Relaxed structures from a DFT study of RuCp2 adsorbed on α-cristobalite SiO2(101) with 4.9 OCH3 per nm²

They can include metastable forms and reference structures, such as a clean host or a free molecule. Learned potentials proposed many of the starting structures, and made any amorphous part.

A slab (C18H42O64RuSi32), relaxed in r2SCAN+rVV10 with the first 40 atoms held:
157
Lattice="12.8567 0 0 -2.0524 12.6918 0 0 0 31" pbc="T T F"
H 7.08 2.814 5
H 3.353 5.987 5
H -0.375 9.16 5
H 8.755 12.333 5
H 1.73 0.184 5.474
H 10.859 3.357 5.474
H 7.132 6.53 5.474
H 3.405 9.703 5.474
O 5.86 1.102 6.332
O 2.133 4.275 6.332
O 11.262 7.448 6.332
O 7.535 10.621 6.332
Si 6.589 2.542 6.355
Si 2.862 5.715 6.355
Si -0.866 8.888 6.355
Si 8.264 12.061 6.355
Si 2.254 0.294 6.843
O 9.267 0.518 6.773
Si 11.383 3.467 6.843
O 5.539 3.691 6.773
Si 7.656 6.64 6.843
O 1.812 6.864 6.773
Si 3.929 9.813 6.843
O 10.941 10.037 6.773
O 0 2.816 6.898
O 9.129 5.989 6.898
O 5.402 9.162 6.898
O 1.675 12.335 6.898
Si 5.232 0.017 7.345
O 2.383 1.84 7.29
Si 1.505 3.19 7.345
O 11.512 5.013 7.29
Si 10.634 6.363 7.345
O 7.785 8.186 7.29
Si 6.907 9.536 7.345
O 4.058 11.358 7.29
O 7.806 2.577 7.414
O 4.078 5.75 7.414
O 0.351 8.923 7.414
O 9.48 12.096 7.414
Si 9.106 1.719 7.847
Si 5.376 4.892 7.844
Si 1.647 8.065 7.84
Si 10.778 11.236 7.842
O 10.408 2.675 7.864
O 6.679 5.846 7.867
O 2.953 9.017 7.867
O -0.775 12.192 7.865
O 5.261 0.655 8.829
O 1.537 3.822 8.833
O 10.668 7.001 8.831
O 6.939 10.164 8.835
O 8.926 1.128 9.338
O 5.17 4.295 9.329
O 1.43 7.46 9.318
O 10.581 10.618 9.318
Si 4.705 0.373 10.317
O 0.215 2.126 10.306
Si 0.978 3.55 10.322
O 9.419 5.255 10.293
Si 10.126 6.708 10.324
O 5.666 8.446 10.33
Si 6.4 9.885 10.33
O 1.902 11.635 10.298
O 3.666 1.528 10.748
O -0.044 4.72 10.749
Si 9.524 1.286 10.833
Si 5.787 4.44 10.814
O 3.536 6.935 10.833
Si 2.07 7.611 10.79
O 9.079 7.856 10.761
Si -1.648 10.776 10.798
O 5.353 11.033 10.758
O 10.997 0.637 10.947
O 7.261 3.791 10.884
O -0.176 10.118 10.877
O 2.229 9.165 11.208
O -1.51 12.336 11.19
Si 12.529 0.999 11.328
O 9.636 2.833 11.277
Si 8.768 4.196 11.327
O 5.917 5.988 11.26
Si 5.031 7.338 11.306
Si 1.335 10.509 11.303
O 5.926 0.412 11.372
O 2.195 3.583 11.386
O 11.342 6.769 11.389
O 7.62 9.925 11.388
O 8.538 0.487 11.833
Si 3.489 2.728 11.822
O 4.814 3.661 11.84
Si -0.219 5.917 11.827
O 1.105 6.857 11.838
Si 8.915 9.067 11.827
O 10.235 10.009 11.831
Si 5.164 12.246 11.816
O -0.163 1.578 12.83
O 8.809 4.899 12.777
O 5.029 7.955 12.805
O 1.419 11.104 12.81
O 3.218 2.201 13.326
O -0.468 5.397 13.334
O 8.651 8.556 13.337
O 4.86 11.723 13.316
H 7.105 4.034 13.626
H 5.982 9.993 13.636
H 1.01 0.086 13.691
H 4.423 0.548 13.717
H 9.877 1.328 13.773
H 0.644 3.7 13.781
C 7.881 4.774 13.845
H 9.877 6.93 13.784
H 4.845 6.212 13.937
H 3.39 7.236 13.862
C 4.483 7.245 13.909
H 2.743 9.904 13.865
C 0.231 0.805 13.96
H 1.508 5.239 13.99
H 7.41 5.746 14.012
C 1.732 10.311 13.95
C 4.211 1.543 14.111
H 5.139 2.124 14.134
C 0.54 4.739 14.098
C 9.66 7.939 14.139
H 10.582 8.529 14.126
H 1.018 9.49 14.07
C 5.795 10.968 14.089
H 6.737 11.512 14.205
H 12.223 0.289 14.384
H 0.632 1.491 14.708
C 9.605 1.737 14.732
H 8.415 4.462 14.743
H 4.796 7.753 14.822
H 1.681 10.957 14.827
H 7.544 0.928 15.053
H 3.823 1.456 15.126
H 0.24 4.778 15.145
H 5.354 10.83 15.077
H 9.284 7.892 15.161
H 11.4 2.948 15.273
C 8.368 1.526 15.414
C 10.415 2.593 15.534
H 9.065 10.999 15.481
C 8.868 11.484 16.427
Ru 9.999 0.759 16.647
C 8.415 2.252 16.644
C 9.682 2.912 16.719
H 10.751 12.632 16.825
H 6.809 10.767 16.936
C 9.759 12.345 17.139
C 7.672 11.36 17.198
H 7.632 2.298 17.386
H 10.022 3.544 17.525
C 11.166 0.06 18.347
C 7.822 12.142 18.383
H 11.581 0.712 19.099
H 7.091 12.252 19.168

A slab (C18H42O64RuSi32), relaxed in r2SCAN+rVV10 with the first 40 atoms held:
157
Lattice="12.8567 0 0 -2.0524 12.6918 0 0 0 31" pbc="T T F"
H 7.08 2.814 5
H 3.353 5.987 5
H -0.375 9.16 5
H 8.755 12.333 5
H 1.73 0.184 5.474
H 10.859 3.357 5.474
H 7.132 6.53 5.474
H 3.405 9.703 5.474
O 5.86 1.102 6.332
O 2.133 4.275 6.332
O 11.262 7.448 6.332
O 7.535 10.621 6.332
Si 6.589 2.542 6.355
Si 2.862 5.715 6.355
Si -0.866 8.888 6.355
Si 8.264 12.061 6.355
Si 2.254 0.294 6.843
O 9.267 0.518 6.773
Si 11.383 3.467 6.843
O 5.539 3.691 6.773
Si 7.656 6.64 6.843
O 1.812 6.864 6.773
Si 3.929 9.813 6.843
O 10.941 10.037 6.773
O 0 2.816 6.898
O 9.129 5.989 6.898
O 5.402 9.162 6.898
O 1.675 12.335 6.898
Si 5.232 0.017 7.345
O 2.383 1.84 7.29
Si 1.505 3.19 7.345
O 11.512 5.013 7.29
Si 10.634 6.363 7.345
O 7.785 8.186 7.29
Si 6.907 9.536 7.345
O 4.058 11.358 7.29
O 7.806 2.577 7.414
O 4.078 5.75 7.414
O 0.351 8.923 7.414
O 9.48 12.096 7.414
Si 9.108 1.72 7.848
Si 5.376 4.892 7.842
Si 1.649 8.065 7.845
Si 10.774 11.237 7.84
O 10.409 2.675 7.864
O 6.68 5.846 7.867
O 2.952 9.02 7.866
O -0.773 12.187 7.868
O 5.26 0.633 8.842
O 1.527 3.822 8.833
O 10.688 7.002 8.825
O 6.94 10.166 8.836
O 8.935 1.135 9.341
O 5.169 4.288 9.323
O 1.45 7.471 9.331
O 10.529 10.632 9.314
O 9.425 5.226 10.245
Si 4.713 0.339 10.332
O 0.258 2.071 10.293
Si 0.979 3.519 10.322
Si 10.12 6.685 10.301
O 5.639 8.425 10.266
Si 6.389 9.857 10.322
O 1.907 11.6 10.313
O 9.055 7.825 10.702
Si 9.53 1.285 10.841
O 3.677 1.492 10.776
Si 5.794 4.432 10.804
O -0.066 4.662 10.772
Si 2.053 7.603 10.824
O -0.225 10.075 10.804
Si -1.697 10.745 10.791
O 5.338 10.999 10.765
O 7.268 3.784 10.872
O 3.529 6.956 10.903
O 11.006 0.643 10.952
O -1.538 12.288 11.246
Si 12.539 0.982 11.343
O 9.64 2.83 11.298
Si 8.775 4.195 11.307
O 5.914 5.978 11.252
Si 5.049 7.341 11.302
O 2.163 9.154 11.281
Si 1.259 10.496 11.286
O 5.923 0.349 11.402
O 2.211 3.571 11.37
O 11.323 6.74 11.378
O 7.595 9.864 11.395
O 8.534 0.489 11.825
Si 3.501 2.72 11.819
O 4.831 3.643 11.83
Si -0.247 5.879 11.829
O 1.081 6.81 11.836
Si 8.89 8.996 11.811
O 10.208 9.951 11.824
Si 5.195 12.211 11.83
O 8.822 4.943 12.733
O -0.152 1.606 12.823
O 5.163 8.007 12.772
O 1.218 11.139 12.778
H 3.781 10.094 13.247
O 3.226 2.231 13.334
O -0.525 5.378 13.336
O 8.648 8.413 13.291
O 5.096 11.712 13.357
H 7.133 4.104 13.635
H 0.977 0.1 13.716
H 4.273 0.486 13.731
H 0.762 3.782 13.691
H -0.39 10.213 13.726
H 10.431 2.042 13.94
C 7.974 4.769 13.858
H 5.011 6.227 13.857
H 9.942 6.913 13.912
C 0.675 10.419 13.877
C 0.384 0.978 13.985
C 4.913 7.31 13.983
H 1.201 9.47 14.026
C 4.179 10.817 13.962
C 4.181 1.508 14.104
H 5.162 1.992 14.077
C 0.463 4.734 14.134
H 7.586 5.748 14.146
H 10.561 8.57 14.104
H 9.494 11.253 14.09
H 1.347 5.369 14.247
C 9.67 7.939 14.165
H 7.905 1.175 14.327
H 3.903 7.534 14.34
H 6.953 10.51 14.423
H 3.356 11.375 14.412
H 1.04 1.692 14.482
H 12.425 0.695 14.651
H 8.546 4.34 14.682
H 5.639 7.645 14.725
H 4.71 10.273 14.747
H 0.79 11.033 14.772
C 9.94 1.909 14.893
C 8.994 11.15 15.042
H 3.827 1.486 15.136
C 8.597 1.471 15.099
H 0.025 4.552 15.116
H 9.28 7.985 15.182
C 7.64 10.742 15.221
Ru 9.95 0.054 16.046
C 10.521 2.157 16.176
C 9.567 11.374 16.332
H 11.528 2.502 16.358
C 8.347 1.453 16.506
H 10.582 11.683 16.536
C 7.372 10.712 16.624
H 7.421 1.165 16.982
H 6.434 10.445 17.088
C 9.538 1.875 17.173
C 8.563 11.103 17.312
H 9.669 1.971 18.24
H 8.685 11.173 18.382

A slab (C18H42O64RuSi32), relaxed in r2SCAN+rVV10 with the first 40 atoms held:
157
Lattice="12.8567 0 0 -2.0524 12.6918 0 0 0 31" pbc="T T F"
H 7.08 2.814 5
H 3.353 5.987 5
H -0.375 9.16 5
H 8.755 12.333 5
H 1.73 0.184 5.474
H 10.859 3.357 5.474
H 7.132 6.53 5.474
H 3.405 9.703 5.474
O 5.86 1.102 6.332
O 2.133 4.275 6.332
O 11.262 7.448 6.332
O 7.535 10.621 6.332
Si 6.589 2.542 6.355
Si 2.862 5.715 6.355
Si -0.866 8.888 6.355
Si 8.264 12.061 6.355
Si 2.254 0.294 6.843
O 9.267 0.518 6.773
Si 11.383 3.467 6.843
O 5.539 3.691 6.773
Si 7.656 6.64 6.843
O 1.812 6.864 6.773
Si 3.929 9.813 6.843
O 10.941 10.037 6.773
O 0 2.816 6.898
O 9.129 5.989 6.898
O 5.402 9.162 6.898
O 1.675 12.335 6.898
Si 5.232 0.017 7.345
O 2.383 1.84 7.29
Si 1.505 3.19 7.345
O 11.512 5.013 7.29
Si 10.634 6.363 7.345
O 7.785 8.186 7.29
Si 6.907 9.536 7.345
O 4.058 11.358 7.29
O 7.806 2.577 7.414
O 4.078 5.75 7.414
O 0.351 8.923 7.414
O 9.48 12.096 7.414
Si 9.104 1.718 7.846
Si 5.375 4.89 7.84
Si 1.652 8.064 7.848
Si 10.776 11.237 7.839
O 10.407 2.675 7.866
O 6.679 5.844 7.866
O 2.952 9.024 7.864
O -0.775 12.191 7.867
O 5.262 0.651 8.832
O 1.536 3.826 8.832
O 10.664 7 8.83
O 6.943 10.178 8.828
O 8.915 1.124 9.333
O 5.163 4.265 9.312
O 1.488 7.47 9.341
O 10.557 10.626 9.314
Si 4.74 0.4 10.337
Si 1.004 3.568 10.333
O 9.4 5.301 10.348
Si 10.132 6.74 10.33
O 5.639 8.49 10.317
Si 6.398 9.915 10.325
O 0.26 2.136 10.35
O 1.95 11.657 10.37
Si 9.553 1.279 10.811
O 3.706 1.563 10.761
O 7.285 3.761 10.826
Si 5.819 4.438 10.776
O -0.031 4.728 10.761
Si 2.098 7.638 10.831
O 9.089 7.892 10.757
O -0.174 10.111 10.802
Si -1.642 10.78 10.778
O 5.37 11.079 10.754
O 11.027 0.624 10.864
O 3.573 6.994 10.947
O 5.984 6 11.14
O 9.681 2.833 11.239
O -1.481 12.335 11.185
Si 12.537 0.984 11.318
Si 8.777 4.17 11.308
Si 5.108 7.346 11.323
O 2.21 9.192 11.258
Si 1.306 10.53 11.319
O 5.975 0.467 11.375
O 2.237 3.628 11.377
O 11.363 6.809 11.372
O 7.625 9.958 11.377
O 8.589 0.507 11.849
Si 3.526 2.77 11.826
O 4.853 3.706 11.846
Si -0.214 5.937 11.825
Si 8.918 9.104 11.82
O 10.25 10.03 11.834
Si 5.2 12.283 11.827
O 1.115 6.862 11.852
O 12.6 1.512 12.847
O 8.765 4.777 12.812
O 5.283 7.874 12.842
O 1.25 11.13 12.821
O 3.245 2.251 13.33
O -0.517 5.415 13.323
O 8.645 8.59 13.326
O 4.906 11.766 13.327
H 6.678 6.482 13.526
H 0.413 3.569 13.571
H 4.23 0.461 13.729
H 9.712 6.846 13.719
H 0.683 9.314 13.7
H 1.228 0.435 13.82
H 5.99 10.045 13.753
H 7.269 3.824 13.901
C 8.348 4.012 13.937
C 5.874 7.119 13.9
C 0.655 10.391 13.887
C 0.186 0.734 13.953
H 5.204 1.928 13.988
H 8.876 3.055 13.981
C 0.386 4.559 14.028
H 2.684 7.543 14.012
H -0.386 10.701 14.018
C 4.203 1.494 14.078
H 1.394 4.983 14.054
C 9.608 7.866 14.091
H 10.585 8.359 14.062
C 5.873 11.07 14.11
H 6.843 11.574 14.077
H 10.367 12.535 14.082
H 5.11 6.523 14.401
H 6.303 7.825 14.613
H 0.106 1.354 14.846
H 4.191 4.316 14.812
H 8.578 4.586 14.835
H 1.215 10.591 14.801
H 3.901 1.524 15.124
H 0.022 4.477 15.052
C 2.502 7.701 15.064
H 9.257 7.842 15.124
H 5.514 11.058 15.139
H 0.449 6.863 15.356
H 4.366 8.733 15.74
C 1.319 7.34 15.779
C 4.001 4.5 15.859
C 3.393 8.337 15.981
H 1.976 3.596 16.145
C 2.82 4.118 16.567
H 5.855 5.547 16.562
Ru 3.03 6.29 16.641
C 4.877 5.146 16.785
C 1.483 7.746 17.14
C 2.766 8.362 17.265
C 2.965 4.53 17.928
H 0.763 7.613 17.932
C 4.237 5.165 18.063
H 3.186 8.777 18.168
H 2.242 4.383 18.716
H 4.646 5.583 18.97

A slab (C18H42O64RuSi32), relaxed in r2SCAN+rVV10 with the first 40 atoms held:
157
Lattice="12.8567 0 0 -2.0524 12.6918 0 0 0 31" pbc="T T F"
H 7.08 2.814 5
H 3.353 5.987 5
H -0.375 9.16 5
H 8.755 12.333 5
H 1.73 0.184 5.474
H 10.859 3.357 5.474
H 7.132 6.53 5.474
H 3.405 9.703 5.474
O 5.86 1.102 6.332
O 2.133 4.275 6.332
O 11.262 7.448 6.332
O 7.535 10.621 6.332
Si 6.589 2.542 6.355
Si 2.862 5.715 6.355
Si -0.866 8.888 6.355
Si 8.264 12.061 6.355
Si 2.254 0.294 6.843
O 9.267 0.518 6.773
Si 11.383 3.467 6.843
O 5.539 3.691 6.773
Si 7.656 6.64 6.843
O 1.812 6.864 6.773
Si 3.929 9.813 6.843
O 10.941 10.037 6.773
O 0 2.816 6.898
O 9.129 5.989 6.898
O 5.402 9.162 6.898
O 1.675 12.335 6.898
Si 5.232 0.017 7.345
O 2.383 1.84 7.29
Si 1.505 3.19 7.345
O 11.512 5.013 7.29
Si 10.634 6.363 7.345
O 7.785 8.186 7.29
Si 6.907 9.536 7.345
O 4.058 11.358 7.29
O 7.806 2.577 7.414
O 4.078 5.75 7.414
O 0.351 8.923 7.414
O 9.48 12.096 7.414
Si 9.104 1.718 7.843
Si 5.376 4.89 7.842
Si 1.652 8.065 7.848
Si 10.777 11.238 7.84
O 10.407 2.674 7.866
O 6.678 5.847 7.865
O 2.952 9.023 7.864
O -0.775 12.191 7.867
O 5.261 0.652 8.832
O 1.534 3.825 8.832
O 10.665 7.006 8.828
O 6.938 10.172 8.832
O 8.902 1.117 9.325
O 5.184 4.264 9.316
O 1.485 7.472 9.341
O 10.558 10.633 9.318
Si 4.731 0.401 10.335
O 0.244 2.131 10.337
Si 0.99 3.563 10.327
O 9.351 5.314 10.307
Si 10.108 6.741 10.317
O 5.609 8.504 10.328
Si 6.385 9.921 10.326
O 1.945 11.654 10.359
O -0.049 4.721 10.75
O 9.076 7.904 10.742
O 5.369 11.099 10.747
O 11.012 0.611 10.849
Si 9.545 1.281 10.798
O 3.696 1.563 10.758
Si 5.816 4.446 10.792
Si 2.079 7.639 10.838
O -0.185 10.12 10.822
Si -1.653 10.787 10.787
O 7.282 3.777 10.886
O 3.553 6.994 10.969
O 5.968 6.012 11.146
O 9.697 2.841 11.197
O -1.496 12.34 11.206
Si 12.516 0.988 11.312
Si 8.795 4.177 11.306
Si 5.089 7.354 11.335
O 2.192 9.192 11.269
Si 1.301 10.539 11.324
O 5.959 0.469 11.383
O 2.215 3.618 11.38
O 11.329 6.787 11.373
O 7.608 9.957 11.384
O 8.575 0.533 11.847
Si 3.512 2.769 11.825
O 4.831 3.714 11.843
Si -0.239 5.926 11.817
O 1.083 6.861 11.845
Si 8.905 9.104 11.817
O 10.234 10.035 11.835
Si 5.194 12.296 11.826
O 12.551 1.541 12.834
O 8.884 4.774 12.81
O 1.26 11.161 12.817
O 5.273 7.884 12.852
O 3.232 2.252 13.331
O -0.542 5.392 13.312
O 8.641 8.578 13.321
O 4.914 11.772 13.326
H 0.439 3.572 13.561
H 6.588 6.426 13.563
H 9.807 6.895 13.701
H 0.605 9.389 13.723
H 4.279 0.504 13.764
H 5.997 10.051 13.754
H 1.171 0.574 13.921
H 9.983 3.35 13.854
C 5.822 7.117 13.923
H 2.588 7.482 13.922
C 0.621 10.47 13.888
C 0.098 0.773 13.962
H 5.186 2.013 14.034
C 9.095 3.977 13.97
C 0.372 4.555 14.028
H -0.407 10.827 13.999
H 6.862 11.579 14.049
H 10.355 12.519 14.015
C 4.203 1.539 14.104
H 1.365 5.008 14.081
C 9.63 7.898 14.094
H 10.573 8.452 14.099
C 5.889 11.08 14.102
H 8.227 3.341 14.171
H 5.026 6.572 14.434
H 6.289 7.811 14.624
H 9.246 4.652 14.812
H 1.177 10.664 14.806
H -0.123 1.358 14.856
H 4.098 4.352 14.994
H -0.013 4.45 15.043
C 2.388 7.727 14.954
H 3.875 1.562 15.144
H 9.256 7.826 15.116
H 5.547 11.082 15.137
H 0.334 6.899 15.281
H 4.232 8.829 15.567
C 1.195 7.416 15.678
C 3.259 8.444 15.828
C 3.889 4.613 16.022
H 1.864 3.724 16.345
Ru 2.897 6.454 16.646
C 2.7 4.281 16.738
H 5.727 5.722 16.67
C 4.747 5.335 16.908
C 1.334 7.936 17.001
C 2.611 8.569 17.095
H 0.601 7.865 17.79
H 3.014 9.06 17.967
C 2.82 4.799 18.065
C 4.087 5.45 18.17
H 2.086 4.708 18.851
H 4.479 5.939 19.048

A slab (C18H42O64RuSi32), relaxed in r2SCAN+rVV10 with the first 40 atoms held:
157
Lattice="12.8567 0 0 -2.0524 12.6918 0 0 0 31" pbc="T T F"
H 7.08 2.814 5
H 3.353 5.987 5
H -0.375 9.16 5
H 8.755 12.333 5
H 1.73 0.184 5.474
H 10.859 3.357 5.474
H 7.132 6.53 5.474
H 3.405 9.703 5.474
O 5.86 1.102 6.332
O 2.133 4.275 6.332
O 11.262 7.448 6.332
O 7.535 10.621 6.332
Si 6.589 2.542 6.355
Si 2.862 5.715 6.355
Si -0.866 8.888 6.355
Si 8.264 12.061 6.355
Si 2.254 0.294 6.843
O 9.267 0.518 6.773
Si 11.383 3.467 6.843
O 5.539 3.691 6.773
Si 7.656 6.64 6.843
O 1.812 6.864 6.773
Si 3.929 9.813 6.843
O 10.941 10.037 6.773
O 0 2.816 6.898
O 9.129 5.989 6.898
O 5.402 9.162 6.898
O 1.675 12.335 6.898
Si 5.232 0.017 7.345
O 2.383 1.84 7.29
Si 1.505 3.19 7.345
O 11.512 5.013 7.29
Si 10.634 6.363 7.345
O 7.785 8.186 7.29
Si 6.907 9.536 7.345
O 4.058 11.358 7.29
O 7.806 2.577 7.414
O 4.078 5.75 7.414
O 0.351 8.923 7.414
O 9.48 12.096 7.414
Si 9.104 1.719 7.841
Si 5.376 4.892 7.843
Si 1.653 8.065 7.845
Si 10.777 11.239 7.837
O 10.408 2.673 7.866
O 6.682 5.842 7.864
O 2.951 9.026 7.864
O -0.773 12.19 7.868
O 5.27 0.643 8.84
O 1.541 3.825 8.832
O 10.668 6.995 8.834
O 6.935 10.133 8.849
O 8.901 1.117 9.322
O 5.166 4.273 9.315
O 1.477 7.47 9.332
O 10.549 10.644 9.317
Si 4.731 0.347 10.332
O 0.242 2.088 10.272
Si 0.985 3.523 10.314
O 9.333 5.288 10.28
Si 10.099 6.709 10.316
Si 6.387 9.855 10.347
O 1.964 11.589 10.306
O 5.646 8.432 10.385
O 5.373 11.048 10.747
Si 9.527 1.276 10.8
O 3.675 1.484 10.773
Si 5.785 4.441 10.796
O -0.07 4.659 10.754
Si 2.087 7.603 10.825
O 9.08 7.876 10.753
O -0.199 10.119 10.819
Si -1.667 10.786 10.787
O 10.995 0.604 10.867
O 7.253 3.762 10.874
O 3.549 6.962 10.953
O 9.664 2.831 11.219
O 5.922 5.979 11.232
O -1.521 12.332 11.241
Si 12.505 0.993 11.292
Si 8.761 4.171 11.292
O 2.165 9.153 11.293
Si 1.295 10.511 11.296
O 5.934 0.384 11.413
O 2.194 3.548 11.385
O 11.307 6.717 11.389
O 7.616 9.927 11.407
Si 5.058 7.353 11.466
O 8.553 0.514 11.833
Si 3.499 2.708 11.822
O 4.816 3.646 11.823
Si -0.245 5.872 11.811
O 1.069 6.813 11.805
Si 8.913 9.075 11.827
O 10.234 10.017 11.831
Si 5.199 12.24 11.825
O 12.572 1.634 12.779
O 8.843 4.802 12.786
O 1.279 11.177 12.778
O 5.171 7.919 12.934
O 3.235 2.203 13.34
O -0.482 5.366 13.331
O 8.728 8.552 13.35
O 4.996 11.701 13.339
H 5.907 5.395 13.361
H 3.307 9.604 13.612
H 4.362 0.498 13.745
H 0.556 3.612 13.734
H -0.594 11.064 13.664
H 7.051 11.48 13.68
H 9.896 6.884 13.776
H 1.77 7.387 13.779
C 0.429 10.709 13.817
H 1.504 5.099 13.937
H 10.747 8.442 13.877
H 0.42 9.616 13.874
H 6.064 10.015 13.915
H 10.156 12.586 13.881
C 12.682 0.877 13.975
H 5.194 2.043 14.043
H 8.021 3.337 14.023
H 9.804 3.408 13.985
C 8.888 4.004 13.961
C 6.091 11.1 14.04
C 4.233 1.522 14.1
C 0.513 4.651 14.062
C 9.798 7.932 14.065
H 0.88 0.745 14.229
C 5.829 5.668 14.396
C 3.152 9.008 14.498
H 7.289 7.378 14.551
C 2.382 7.801 14.562
H 12.186 1.429 14.775
H 8.873 4.677 14.82
H 0.807 11.1 14.763
Ru 4.539 7.337 14.869
C 6.58 6.73 15.04
H 3.901 1.506 15.14
H 4.218 4.37 15.113
H 0.235 4.689 15.117
H 9.567 7.997 15.13
H 5.994 11.36 15.096
C 4.941 5.144 15.342
C 3.776 9.243 15.743
C 2.562 7.272 15.872
H 4.394 10.086 15.999
H 2.119 6.359 16.239
C 6.085 6.789 16.36
C 3.423 8.144 16.597
C 5.49 5.434 16.732
H 6.318 4.731 16.943
H 6.417 7.52 17.088
H 3.733 8.027 17.622
H 3.619 5.892 17.761
C 4.538 5.333 17.908
H 4.266 4.289 18.074
H 5.014 5.694 18.823

A slab (C18H42O64RuSi32), relaxed in r2SCAN+rVV10 with the first 40 atoms held:
157
Lattice="12.8567 0 0 -2.0524 12.6918 0 0 0 31" pbc="T T F"
H 7.08 2.814 5
H 3.353 5.987 5
H -0.375 9.16 5
H 8.755 12.333 5
H 1.73 0.184 5.474
H 10.859 3.357 5.474
H 7.132 6.53 5.474
H 3.405 9.703 5.474
O 5.86 1.102 6.332
O 2.133 4.275 6.332
O 11.262 7.448 6.332
O 7.535 10.621 6.332
Si 6.589 2.542 6.355
Si 2.862 5.715 6.355
Si -0.866 8.888 6.355
Si 8.264 12.061 6.355
Si 2.254 0.294 6.843
O 9.267 0.518 6.773
Si 11.383 3.467 6.843
O 5.539 3.691 6.773
Si 7.656 6.64 6.843
O 1.812 6.864 6.773
Si 3.929 9.813 6.843
O 10.941 10.037 6.773
O 0 2.816 6.898
O 9.129 5.989 6.898
O 5.402 9.162 6.898
O 1.675 12.335 6.898
Si 5.232 0.017 7.345
O 2.383 1.84 7.29
Si 1.505 3.19 7.345
O 11.512 5.013 7.29
Si 10.634 6.363 7.345
O 7.785 8.186 7.29
Si 6.907 9.536 7.345
O 4.058 11.358 7.29
O 7.806 2.577 7.414
O 4.078 5.75 7.414
O 0.351 8.923 7.414
O 9.48 12.096 7.414
Si 9.104 1.718 7.845
Si 5.375 4.89 7.84
Si 1.652 8.065 7.848
Si 10.776 11.237 7.839
O 10.407 2.675 7.866
O 6.679 5.844 7.866
O 2.952 9.024 7.864
O -0.775 12.191 7.867
O 5.262 0.651 8.833
O 1.535 3.826 8.831
O 10.664 7 8.83
O 6.943 10.176 8.829
O 8.911 1.123 9.332
O 5.163 4.264 9.312
O 1.488 7.47 9.34
O 10.557 10.626 9.315
Si 4.738 0.395 10.337
O 0.26 2.13 10.345
Si 1.002 3.564 10.331
O 9.398 5.297 10.341
Si 10.13 6.737 10.329
O 5.636 8.488 10.317
Si 6.397 9.912 10.325
O 1.951 11.65 10.362
Si 9.55 1.277 10.809
O 3.703 1.555 10.766
O 7.284 3.76 10.828
Si 5.817 4.434 10.777
O -0.036 4.72 10.76
Si 2.095 7.636 10.832
O 9.086 7.888 10.756
O -0.176 10.11 10.808
Si -1.644 10.778 10.781
O 5.369 11.076 10.754
O 11.023 0.621 10.857
O 3.571 6.993 10.949
O 5.98 5.997 11.143
O 9.68 2.83 11.238
O -1.486 12.332 11.192
Si 12.532 0.983 11.315
Si 8.778 4.169 11.306
Si 5.106 7.344 11.324
O 2.206 9.188 11.264
Si 1.306 10.529 11.319
O 5.971 0.46 11.379
O 2.235 3.622 11.375
O 11.36 6.802 11.373
O 7.623 9.953 11.379
O 8.586 0.506 11.848
Si 3.523 2.766 11.827
O 4.852 3.7 11.845
Si -0.217 5.929 11.824
O 1.112 6.855 11.847
Si 8.916 9.099 11.821
O 10.247 10.025 11.834
Si 5.199 12.279 11.828
O 12.587 1.518 12.841
O 8.773 4.78 12.807
O 5.287 7.873 12.842
O 1.255 11.141 12.817
O 3.24 2.254 13.334
O -0.517 5.407 13.322
O 8.646 8.583 13.328
O 4.91 11.762 13.328
H 6.664 6.466 13.532
H 0.423 3.564 13.558
H 4.247 0.478 13.745
H 9.735 6.853 13.726
H 0.644 9.342 13.702
H 5.983 10.035 13.757
H 1.212 0.495 13.871
H 7.312 3.773 13.898
C 8.381 4.012 13.939
C 5.858 7.104 13.901
H 2.584 7.464 13.941
C 0.645 10.42 13.887
C 0.151 0.74 13.956
H 5.19 1.961 14.026
H 8.953 3.081 13.999
C 0.382 4.548 14.028
H -0.386 10.758 14.022
H 10.371 12.51 14.038
C 4.196 1.51 14.096
H 1.386 4.978 14.075
C 9.619 7.874 14.095
H 10.591 8.378 14.061
C 5.878 11.063 14.108
H 6.853 11.558 14.063
H 5.084 6.505 14.383
H 6.277 7.8 14.629
H 8.577 4.607 14.831
H 1.214 10.606 14.799
H -0.005 1.339 14.854
H 4.126 4.311 14.913
H 0.002 4.448 15.045
C 2.417 7.69 14.983
H 3.874 1.532 15.137
H 9.27 7.851 15.127
H 5.529 11.063 15.141
H 0.37 6.863 15.354
H 4.282 8.773 15.564
C 1.244 7.37 15.734
C 3.316 8.386 15.845
C 3.941 4.551 15.95
H 1.918 3.664 16.294
H 5.796 5.638 16.586
Ru 2.969 6.381 16.634
C 2.764 4.208 16.683
C 4.819 5.25 16.834
C 1.424 7.862 17.063
C 2.706 8.488 17.133
H 0.715 7.777 17.872
C 2.913 4.695 18.018
H 3.137 8.958 18.004
C 4.185 5.339 18.112
H 2.195 4.59 18.816
H 4.597 5.806 18.993
